Calculated properties

fluorinated (10-10) facet of wurtzite-phase ZnO carrying 11.9 F per square nanometre, ligand transfer F* + Al(CH3)3 → CH3* + AlF(CH3)2, which hands CH3 to a top Zn atom (originally bonded to 4 F and 1 O), 1.34 nm² surface cell by RPBE//r2SCAN+rVV10 (remark: not checked against measurements; the surface is metastable, as it has a lower form) → energy of the most strongly bound state found (relative to the separated reactants) -1.48 eV, reaction energy (from the most strongly bound state found to the separated products) 1.12 eV
GaF3(01-12) at its fivefold site, ligand transfer F* + AlCl(CH3)2 → Cl* + AlF(CH3)2, which hands Cl to a top Ga atom (originally bonded to 5 F), 2.01 nm² cell by ωB97M-V//r2SCAN+rVV10 (remark: not checked against measurements) → energy of the most strongly bound state found (relative to the separated reactants) -3.05 eV